Calculated properties

orthorhombic Ga2Al3P2As3 [Imm2]; GGA-PBEsol; directionally averaged hole effective mass (harmonic mean) 0.221 m_0; Voigt–Reuss–Hill shear modulus 43.65 GPa; VRH-averaged elastic modulus E 110.1 GPa; ν_H 0.262; empirically predicted hardness H_V 6.591 GPa
rhombohedral Bi2Te3 [R-3m]; PBE+D3(BJ) (remark: doubtful: the gap is so narrow that the bands may be inverted); directionally averaged hole effective mass (harmonic mean) 0.065 m_0 [lab value: hole mass = 0.21 m_e (300 K)]
r-BN [R3m], isolated sheet, 3 monolayers; LDA (VWN); directionally averaged hole effective mass (harmonic mean) 1.121 m_0
Sc2GaAlO6 [R3]; WC (remark: doubtful); directionally averaged hole effective mass (harmonic mean) 1.294 m_0
monoclinic WMo3Te6S2 [Pm]; rev-vdW-DF2; directionally averaged hole effective mass (harmonic mean) 1.815 m_0; mixing energy relative to WMo3Te8 and WMo3S8 in the Pmm2 structure 31.82 meV atom⁻¹
Pt2SeSTe2, sheet; GGA-PBE; directionally averaged hole effective mass (harmonic mean) 1.244 m_0
monoclinic SnGeSSe [P21/m]; rev-vdW-DF2; directionally averaged hole effective mass (harmonic mean) 0.284 m_0
trigonal B2NP [P3m1]; GGA-PBE; directionally averaged hole effective mass (harmonic mean) 0.324 m_0; Voigt–Reuss–Hill shear modulus 185.2 GPa; VRH-averaged elastic modulus E 431.2 GPa; C11 444.0 GPa; C12 94.31 GPa